Simulation summary

Within PBE, Hf3ZrN4 (Cmmm) is found to have a DOS near E$_{F}$ (about ±0.2 eV) of 0.319 states/eV per atom.

Within PBEsol, MnFePd3Co3 (P2/m) is found to have a DOS near E$_{F}$ (about ±0.2 eV) of 0.958 states/eV per atom, a spin polarization around the Fermi energy of -48.50 % and a largest atomic spin magnetic moment of 3.254 μB.

trigonal Si$_{2}$CGe (P3m1, #156) (-1% (10$\bar{1}$0) biaxial strain) was studied in PBE, where its DOS near E$_{F}$ (about ±0.2 eV) equals 0.232 states/eV per atom, its strain energy equals 1.924 meV atom⁻¹ and its mean in-plane stress σ$_{∥}$ (positive = tensile) equals -2.031 GPa.

orthorhombic VTi$_{3}$Si$_{4}$ (Pmmm, #47) (+3% biaxial strain parallel to (010), zero out-of-plane strain) was studied in optB86b-vdW (remark: doubtful: the average over energy may be far from the value at the Fermi level itself, and can even change the other way), where its DOS near E$_{F}$ (about ±0.2 eV) equals 0.721 states/eV per atom.

cubic nickel monosilicide (NiSi) (F$\bar{4}$3m, #216) was studied in PBE, where its DOS near E$_{F}$ (about ±0.2 eV) equals 0.492 states/eV per atom, its mean magnitude of the group velocity on the Fermi surface equals 8.319 10⁵ m/s and its relative energy vs. the Pnma polymorph equals 736.7 meV atom⁻¹.

NiCuAl2 (P2/m) (-0.5% biaxial strain in the (001) plane) was studied in PBE, where its DOS near E$_{F}$ (about ±0.2 eV) equals 0.356 states/eV per atom and its mean magnitude of the group velocity on the Fermi surface equals 6.760 10⁵ m/s.

A 2D form of SnSeTe (in the MoSeTe lattice) was studied in PBEsol, where its DOS near E$_{F}$ (about ±0.2 eV) equals 0.518 states/eV per atom.

orthorhombic Sn$_{2}$Cu$_{3}$Ag$_{3}$ (Amm2, #38) (+0.8% (001) biaxial strain) was studied in LDA, where its DOS near E$_{F}$ (about ±0.2 eV) equals 0.267 states/eV per atom.

Within PBEsol+U, LaNiO3 (R-3c) is found to have a DOS near E$_{F}$ (about ±0.2 eV) of 0.281 states/eV per atom.

Within PBE, Cu3Au-type AuAg$_{3}$ is found to have a DOS near E$_{F}$ (about ±0.2 eV) of 0.275 states/eV per atom.

Within r2SCAN+rVV10, rhombohedral Pb$_{2}$Si$_{3}$CGe$_{4}$ (R3m, #160) is found to have a DOS near E$_{F}$ (about ±0.2 eV) of 0.208 states/eV per atom.

tetragonal Rh$_{2}$YSi$_{2}$ (I4/mmm, #139) (pressure: 6 GPa) was studied in revTPSS, where its DOS near E$_{F}$ (about ±0.2 eV) equals 0.389 states/eV per atom.